Simulation summary

amorphous In-Ga-Zn oxide (In:Ga:Zn = 5:1:6), Zn atom (bonded to 4 O; to 5 O without the defect; 3.22 Å from the defect) at an O vacancy holding two H (charge +2; as one H on metal and a hydroxyl; the missing O was bonded to 1 In and 2 Zn; nearest metals Zn at 1.9 Å, Zn at 2.0 Å, In at 2.2 Å, Zn at 2.7 Å and Zn at 3.1 Å) by LAK on r²SCAN geometries (remark: such values missed their lab check; a learned potential made the glass) => ⁶⁷Zn NQCC (C_Q) -17.6 MHz
In-Zn-O in the amorphous phase (In:Zn at. ratio 2:1), Zn atom (bonded to 4 O; 3.89 Å from the defect) at interstitial H (charge -1; as H on metal; nearest metals In at 1.9 Å, In at 1.9 Å, In at 2.5 Å, In at 3.1 Å and In at 3.4 Å) by LAK on r²SCAN geometries (remark: such values missed their lab check; a learned potential made the glass; the structure isn't a minimum in HSE06; usually not the lowest form at this charge; includes a lasting rearrangement of the glass) => ⁶⁷Zn NQCC (C_Q) -23.0 MHz
amorphous InGaZnO4 quenched at 3 K/ps, Zn atom (bonded to 5 O and 1 H; to 4 O without the defect; 2.05 Å from the defect) at an O vacancy holding two H (charge 0; as two H on metals; the missing O was bonded to 2 In and 2 Zn; nearest metals In at 2.0 Å, Zn at 2.0 Å, Zn at 2.2 Å, In at 2.7 Å and Ga at 3.3 Å) by r2SCAN (remark: such values missed their lab check; a learned potential made the glass) => ⁶⁷Zn NQCC (C_Q) 26.6 MHz, quadrupole asymmetry parameter η 0.53
a-In–Ga–Zn–O with cation ratio In:Ga:Zn = 1:2:1, Zn atom (bonded to 4 O and 1 H; to 4 O without the defect; 2.09 Å from the defect) at interstitial H (charge -1; as H on metal; nearest metals Ga at 1.6 Å, Zn at 2.1 Å, In at 2.8 Å, Zn at 3.0 Å and Zn at 3.2 Å) by r2SCAN (remark: such values missed their lab check; a learned potential made the glass; usually not the lowest form at this charge) => ⁶⁷Zn NQCC (C_Q) 18.5 MHz, quadrupole asymmetry parameter η 0.07
Ga-Zn-O in the amorphous phase (Ga:Zn at. ratio 1:1), Zn atom (bonded to 4 O; 3.74 Å from the defect) at an O vacancy with one H 4.0 Å away (charge -1; as H on metal; the missing O was bonded to 2 Ga and 2 Zn; the metals nearest to the vacant site are Ga at 1.3 Å, Zn at 1.8 Å, Zn at 2.1 Å, Zn at 3.2 Å and Zn at 3.4 Å) by LAK on r²SCAN geometries (remark: such values missed their lab check; a learned potential made the glass; metals trap two of the electrons) => ⁶⁷Zn NQCC (C_Q) 16.3 MHz
In-Zn-O in the amorphous phase (In:Zn at. ratio 1:5), Zn atom (bonded to 3 O; to 4 O without the defect; 2.22 Å from the defect) at an O vacancy (charge +2; the missing O was bonded to 4 Zn; nearest metals Zn at 1.9 Å, Zn at 2.2 Å, Zn at 2.5 Å, Zn at 2.5 Å and Zn at 3.3 Å) by r2SCAN (remark: such values missed their lab check; a learned potential made the glass) => ⁶⁷Zn NQCC (C_Q) 54.6 MHz, quadrupole asymmetry parameter η 0.16
In-Zn-O in the amorphous phase (In:Zn at. ratio 1:2), Zn atom (bonded to 4 O and 1 H; to 4 O without the defect; 1.93 Å from the defect) at interstitial H (charge -1; as H on metal; nearest metals Zn at 1.9 Å, In at 1.9 Å, Zn at 1.9 Å, Zn at 3.2 Å and Zn at 3.2 Å) by HSE06 on r²SCAN geometries (remark: such values missed their lab check; a learned potential made the glass; usually not the lowest form at this charge; includes a lasting rearrangement of the glass; the sign means little, as η is near 1) => ⁶⁷Zn NQCC (C_Q) 31.1 MHz
a-In–Ga–Zn–O with cation ratio In:Ga:Zn = 1:3:6, Zn atom (bonded to 4 O; 3.38 Å from the defect) at interstitial H (charge -1; as a hydroxyl; nearest metals Zn at 2.4 Å, Ga at 2.4 Å, Ga at 2.6 Å, Ga at 2.8 Å and Zn at 3.1 Å) by LAK on r²SCAN geometries (remark: such values missed their lab check; a learned potential made the glass; metals trap two of the electrons, and in HSE06 such forms are almost never as stable as charge +1) => ⁶⁷Zn NQCC (C_Q) -27.1 MHz
Ga-Zn-O in the amorphous phase (Ga:Zn at. ratio 1:2), Zn atom (bonded to 4 O; 3.68 Å from the defect) at an O vacancy holding two H (charge +2; as one H on metal and a hydroxyl; the missing O was bonded to 1 Ga and 3 Zn; nearest metals Ga at 1.7 Å, Zn at 2.1 Å, Zn at 2.3 Å, Zn at 2.9 Å and Ga at 3.4 Å) by r2SCAN (remark: such values missed their lab check; a learned potential made the glass) => ⁶⁷Zn NQCC (C_Q) 29.6 MHz, quadrupole asymmetry parameter η 0.61
amorphous In-Zn oxide (In:Zn = 1:1), Zn atom (bonded to 4 O; 2.35 Å from the defect) at an O vacancy (charge +2; the missing O was bonded to 2 In and 2 Zn; nearest metals In at 2.1 Å, In at 2.2 Å, Zn at 2.4 Å, Zn at 2.7 Å and Zn at 3.3 Å) by LAK on r²SCAN geometries (remark: such values missed their lab check; a learned potential made the glass) => ⁶⁷Zn NQCC (C_Q) -20.7 MHz
Ga-Zn-O in the amorphous phase (Ga:Zn at. ratio 2:1), Zn atom (bonded to 3 O; to 4 O without the defect; 3.69 Å from the defect) at an O vacancy holding one H (charge -1; as H on metal; the missing O was bonded to 2 Ga and 1 Zn; nearest metals Zn at 1.8 Å, Ga at 1.8 Å, Ga at 2.4 Å, Ga at 3.0 Å and Ga at 3.2 Å) by HSE06 on r²SCAN geometries (remark: such values missed their lab check; a learned potential made the glass; it may ionize in a larger cell; metals trap two of the electrons) => ⁶⁷Zn NQCC (C_Q) 36.6 MHz
Ga-Zn-O in the amorphous phase (Ga:Zn at. ratio 1:5), Zn atom (bonded to 4 O; 3.02 Å from the defect) at an O vacancy holding two H (charge +2; as one H on metal and a hydroxyl; the missing O was bonded to 4 Zn; nearest metals Zn at 1.9 Å, Zn at 2.0 Å, Zn at 2.4 Å, Zn at 2.7 Å and Zn at 3.5 Å) by r2SCAN (remark: such values missed their lab check; a learned potential made the glass) => ⁶⁷Zn NQCC (C_Q) 17.4 MHz, quadrupole asymmetry parameter η 0.37